Computed values

| formula | space group | case | method | remark | result |
|---|---|---|---|---|---|
| amorphous multicomponent oxide with In, Ga and Zn cations in a mole ratio of 2:3:1 | - | O atom (bonded to 4 In at 2.13 to 2.28 Å), non-defective cell, melt-quench realization 2 | HSE06 on r2SCAN geometries | such values missed their lab check; a learned potential made the glass | quadrupole coupling C_Q of ¹⁷O 4.42 MHz |
| amorphous HfO2 with 6.7 OH per nm² | - | N atom (in C6H18HfN3; bonded to 2 C and Hf; accepting an H bond from O; one of 2 alike) of the adsorbed product of the step O-H* + Hf(NMe2)4 → O-Hf(NMe2)3* + HNMe2, coverage 0.84 per nm² | r2SCAN ΔSCF on r2SCAN+rVV10 geometries | its lab check passed, but had no case like this; one small patch, and a learned potential made the glass; the product may have lower forms | core-level N 1s binding energy (from the vacuum level of the adsorbate-free surface, calibrated to one measured line) 402.06 eV |
| bare TiN(100) | - | MoOF4 adsorbed on a full inhibitor layer of acetylacetone (enol) (bound by Hacac → C5H7O2* + ½ H2; 3.4 per nm²), less one molecule per cell,, 1.78 nm² cell | r2SCAN+rVV10 | - | shortest distance from the molecule's F to the surface's Ti 1.98 Å; shortest distance from the molecule's O to the surface's Ti 1.81 Å; height of the precursor's Mo above the undisturbed layer's top heavy atom -2.1 Å; net Bader charge of the adsorbed molecule -1.66 e |
| the reaction SiCl2N(CH3)2* → SiClN(CH3)2* + Cl* on Si-terminated TaSi2(10-12) | - | - | optB88-vdW//rev-vdW-DF2 | not checked against measurements | reaction energy (each species adsorbed separately) -0.09 eV |
| gaseous Cu(CO) | - | name: carbonylcopper | PBE0-D3(BJ)//ωB97X-D3(BJ) | not checked against measurements | vertical ionization energy 7.01 eV; adiabatic ionization energy 6.75 eV; vertical electron affinity 0.63 eV |
| LiCaSn | No. 187 | cell and coordinates from the r²SCAN meta-GGA | r2SCAN + Boltzmann transport with a constant mean free path | this method missed its lab check | ordinary weak-field Hall coefficient at 295 K (negative if electron-like) (field along a) 15.2 ×10⁻¹⁰ m³/C; ordinary weak-field Hall coefficient at 295 K (negative if electron-like) (field along c) 14.8 ×10⁻¹⁰ m³/C; ordinary weak-field Hall coefficient at 295 K (negative if electron-like) (averaged over directions) 15.1 ×10⁻¹⁰ m³/C |
| InGaZnO4 (R3m) with Sb on 4% of the Ga sites (4.9×10²⁰ cm⁻³) | - | crystal with Ga and Zn in separate layers, periodic array of neutral dopants, at the undoped r2SCAN lattice, no spin-orbit coupling | LAK on r2SCAN geometries | not checked against measurements | theoretical mean energy of the impurity band in the gap (above the valence band edge) 1.72 eV; theoretical bottom of the impurity band in the gap (above the valence band edge) 1.49 eV; theoretical top of the impurity band in the gap (above the valence band edge) 1.79 eV; filling of the impurity band in the gap 100 %; share on Sb of the impurity band in the gap 30 %; share on Sb's neighbors of the impurity band in the gap 43 % |
| bare tungsten(110) | - | reaction [C2H5O]* + HfCp2Me2 → Me* + [C2H5O]Hf(C5H5)2Me (HfCp2Me2 = bis(cyclopentadienyl)dimethylhafnium) at a full inhibitor layer of ethanol (bound by EtOH → C2H5O* + ½ H2; 6.7 per nm²), less one molecule per cell,, lateral cell area 1.48 nm², under 10 Pa of gas | transition-state theory on r2SCAN+rVV10 | not checked against measurements; a higher saddle may lie on the way; an inhibitor lifts off the surface, over an unknown barrier; from a constrained structure, not a true saddle; includes a rearrangement of the surface; the reference layer relaxed to a lower form; the separated products may be too high; the top may be a constrained point on the way into the layer; with estimated vibrations | log10 of the net rate per site in s⁻¹, ignoring competing reactions (150 °C) -23.2; log10 of the net rate per site in s⁻¹, ignoring competing reactions (250 °C) -19.5; log10 of the net rate per site in s⁻¹, ignoring competing reactions (350 °C) -17.0 |
| low quartz (SiO2) | - | nitrogen at the oxygen position complexed with germanium at the silicon position (NO–GeSi), C1 geometry, q = 0 | HSE06 at r2SCAN's lattice | - | bond length N-Si (at the defect) 1.715 Å |
| CF3C(O)2CHC(CF3)O adsorbed on Rh(211) | - | - | rev-vdW-DF2 | this method missed its lab check | formation energy (against H2O(g), CH4(g), HF(g) and H2(g)) 8.91 eV |
| HfAl | No. 63 | hafnium self-interstitial (Hf_i) | PBEsol + transition-state theory with r2SCAN vibrations | the same calculation in r2SCAN missed its lab check on diffusion in compounds; its lowest form is Hf on Al's site plus Al interstitial | log10 of the defect's own diffusion coefficient in cm²/s at 300 °C (along c) -12.8 |
| bare a-InGaZnO4 | - | surface O atom (bonded to Ga, and to Si of the adsorbate; 0.2 Å above the adsorbate-free surface's top heavy atom) beside reacted SiH4 (split into SiH3 (on O) and H (on Ga)), adsorbed at a surface density of 0.86 × 10¹⁴ per cm² | HSE06 ΔSCF on r2SCAN+rVV10 geometries | its lab check passed, but had no case like this; one small patch, and a learned potential made the glass; other products may be lower | core-level O 1s binding energy (from the vacuum level of the adsorbate-free surface, calibrated to one measured line) 536.41 eV; core-level O 1s binding-energy shift (relative to the substrate's own line) 0.37 eV |
| the gas-phase reaction ZnH(vinyl) → ZnH2 + C2H2 | - | - | transition-state theory on CCSD(T)//PBE0-D3(BJ) | not checked against measurements | log10 of the high-pressure rate constant in s⁻¹ (200 °C) -12.2; log10 of the high-pressure rate constant in s⁻¹ (300 °C) -7.7; log10 of the high-pressure rate constant in s⁻¹ (400 °C) -4.6 |
| S adatom, Se side, on free-standing monolayer Janus 2H-MoSSe | - | - | r2SCAN+rVV10 | not checked against measurements | formation energy when neutral (from α-S) 1.33 eV |
| bare Ru(0001) | - | (cyclopentadienyl)tris(dimethylamido)hafnium adsorbed on a full inhibitor layer of N,N-dimethylaniline (bound by PhNMe2 → C8H10N* + ½ H2; 1.9 per nm²), less one molecule per cell,, 1.57 nm² cell, gas at 10 Pa | transition-state theory on rev-vdW-DF2//r2SCAN+rVV10 | not checked against measurements; with estimated vibrations | log10 of the equilibrium fractional coverage by the intact molecule, ignoring reactions (250 °C) -5.3 |
| isolated neutral Li–Ir diatomic system | - | zero of energy at infinitely separated atoms, lowest electronic state obtained | scalar-relativistic PBE0 | not checked against measurements; lacks spin-orbit coupling, which matters here | interaction energy (0.7 Å apart) 120.5 eV; interaction energy (0.8 Å apart) 71.66 eV; interaction energy (0.9 Å apart) 42.90 eV; interaction energy (1 Å apart) 25.83 eV; interaction energy (1.1 Å apart) 15.76 eV; interaction energy (1.2 Å apart) 9.863 eV |
| Nb | No. 229 | freestanding 1.16-nm-thick (100)-oriented thin film, number of atomic layers N = 7 | PBEsol on rescaled r2SCAN geometries | not checked against measurements | excess energy over the bulk crystal (0 K) 0.507 eV/atom; excess energy per nominal surface area (0 K) 2.64 J/m² |
| HF + Zr(OH)3(OSi(OH)3) → Si(OH)4 + ZrF(OH)3 (in water) | - | 1 mol dm⁻³ in pure water, undissociated forms, no explicit solvent | r2SCAN-D4/SMD//B3LYP-D4 | checked against only a few measurements; the continuum hydrates HF too weakly | Gibbs energy of reaction at 25 °C -46.2 kJ/mol |
| ion-pair production in the gas phase (e + BrCN → Br⁺ + CN⁻ + e) | - | parent molecule: cyanogen bromide | CCSD(T)//ωB97X-D3(BJ) | not checked against measurements | thermochemical threshold energy at 0 K 11.53 eV |
| gaseous InMe2(NMe2) | - | name: (dimethylamido)dimethylindium | CCSD(T)//ωB97X-D3(BJ) | not checked against measurements | vertical ionization energy 7.57 eV; adiabatic ionization energy 7.07 eV; adiabatic electron affinity 0.33 eV; anion vertical detachment energy 1.05 eV |
| GaAl7N8 | No. 8 | chlorine at the nitrogen position (ClN), ordered alloy, Wyckoff position 4b coordinated by 3 Al and 1 Ga atoms at 1.90 Å on average | HSE06 | - | distance from the Cl atom to its nearest neighbour, Al (charge +2) 2.27 Å; displacement of the Cl atom from the lattice site (charge +2) 0.07 Å; distance from the Cl atom to its nearest neighbour, Al (charge +1) 2.26 Å; displacement of the Cl atom from the lattice site (charge +1) 0.10 Å; distance from the Cl atom to its nearest neighbour, Al (charge 0) 2.25 Å; displacement of the Cl atom from the lattice site (charge 0) 0.14 Å |
| (111) face of bare copper | - | ordered monolayer of C6H6O (R-OH → RO* + ½ H2, R = phenyl), 3.64 molecules/nm², 1 per cell | rev-vdW-DF2 | - | mean number of bonds to the surface 2 per molecule; mean bond length from the molecule's O to the surface's Cu 2.02 Å |
| otherwise H-covered Ge(110) | - | band of the rock of GeH3 bonded to Ge (2 modes per cell) at the reacting site after the step GeH4(g) → GeH3* + H* (at two bonded surface atoms (bare Ge and bare Ge)), 1.4 nm² cell | r2SCAN+rVV10 | the product may have lower forms | harmonic wavenumber (intensity-weighted mean) 455 cm-1; harmonic wavenumber with D in place of H 334 cm-1 |
| Rh in place of one Cu atom 3.5 Å below the Al-terminated θ-CuAl2(001) surface | - | - | BEEF-vdW on rescaled rev-vdW-DF2 geometries | the same calculation in rev-vdW-DF2 missed its lab check on pure metals | substitution energy (Rh taken from solid Rh, Cu returned to solid Cu) -1.73 eV |
| bare C54 TiSi2(001) surface | - | MoCl5 adsorbed on a full inhibitor layer of (dimethylamino)trimethylsilane (bound by SiMe3(NMe2) → SiC3H9* + C2H6N*; 1.3 per nm²), simulation cell cross-section 1.57 nm² | r2SCAN+rVV10 | the slab has a lower form | shortest distance from the molecule's Cl to the surface's Ti 2.34 Å; shortest distance from the molecule's Mo to the surface's Si 2.50 Å; height of the precursor's Mo above the undisturbed layer's top heavy atom -1.4 Å; net Bader charge of the adsorbed molecule -2.02 e |
| reaction Al(EtCp)(CH3)* → Al(CH3)* + (EtCp)* on Al/Ni-terminated NiAl(110) | - | - | harmonic transition-state theory on rev-vdW-DF2 | this method missed its lab check on barriers | log10 of the forward rate constant in s⁻¹ (200 °C) 8.6; log10 of the forward rate constant in s⁻¹ (300 °C) 9.2; log10 of the forward rate constant in s⁻¹ (400 °C) 9.7; log10 of the backward rate constant in s⁻¹ (300 °C, per site at unit coverages) 8.9 |
| the reaction CH3NC* → CH2NC* + H* on Co(0001) | - | - | harmonic transition-state theory on r2SCAN+rVV10//rev-vdW-DF2 | the same calculation in rev-vdW-DF2 missed its lab check on barriers | log10 of the forward rate constant in s⁻¹ (200 °C) 1.1; log10 of the forward rate constant in s⁻¹ (300 °C) 2.9; log10 of the forward rate constant in s⁻¹ (400 °C) 4.1; log10 of the backward rate constant in s⁻¹ (300 °C, per site at unit coverages) 6.9 |
| R-type WS2/MoS2 heterobilayer (WS2 on top) with AbA BcB stacking | - | notation starts at the bottom, capitals mark anions, common in-plane lattice imposed, charge added by symmetric dual gating, carriers thermalized at 300 K, structure kept fixed | LDA | not checked against measurements; rough if the carriers fill a light pocket | Fermi level minus the valence band maximum with 3×10¹³ holes per cm² -73 meV; Fermi level minus the valence band maximum with 1×10¹³ holes per cm² -11 meV; Fermi level minus the valence band maximum with 0.3×10¹³ holes per cm² 30 meV; Fermi level minus the conduction band minimum with 0.3×10¹³ electrons per cm² -80 meV; Fermi level minus the conduction band minimum with 1×10¹³ electrons per cm² -48 meV; Fermi level minus the conduction band minimum with 3×10¹³ electrons per cm² -12 meV |
| corundum (Al2O3) | - | zinc at an interstitial site (Zn_i), defects of charge +2 at 1×10²⁰ cm⁻³, no scattering by free electrons or holes, mean over crystal directions | r2SCAN + T-matrix and Boltzmann transport | this method missed its lab check on dopants that give free carriers; the defect's scattering is probably a little low | lattice thermal conductivity at 300 K (with only the defect's force-constant change, as if it had no mass) 31.2 W/(m K) |
| *Ir(C2H5)Cl2 + *H → *IrCl2 + *C2H6 on Ir(111) | - | - | harmonic transition-state theory on rev-vdW-DF2 | this method missed its lab check on barriers; a bond is so stretched that an adsorbate may be little more than its pieces | log10 of the backward rate constant in s⁻¹ (300 °C, per site at unit coverages) 5.0 |
| (2×1)-reconstructed Si0.5Ge0.5(100) with each dimer atom capped by one H | - | reaction Ge-H* + SiH2Cl2 → Ge-Cl* + SiH3Cl, simulation cell cross-section 1.22 nm² | rev-vdW-DF2//r2SCAN+rVV10 | r2SCAN+rVV10 missed its lab check on barriers; one random arrangement of the alloy | activation barrier (from the adsorbed state) 1.18 eV; transition-state energy (relative to the separated reactants) 0.89 eV |
| the gas-phase dissociation CF3SH → CF3 + SH | - | parent molecule: trifluoromethanethiol | ωB97M-V//ωB97X-D3(BJ) | not checked against measurements | bond dissociation energy at 0 K 3.35 eV |